When face-centered cubic Hg is calculated with optB88-vdW, the total-energy difference E − E_P6/mmm is 11.81 meV per atom.

When Al2Ca (P6/mmm) (initialized in the P-3m1 phase) is calculated with rSCAN (remark: doubtful: it includes the strain energy of another functional's geometry), the total-energy difference E − E_P6/mmm is 0.98 meV per atom.